Calculated properties

* NaBiZr2O6 [No. 99], lattice parameters set to NaBiTi2O6 values: GW (G0W0 from PBE) computed minimum direct band gap 4.010 eV
* SiGe5N8 [No. 6]: DFT-HSE06 computed minimum direct band gap 4.125 eV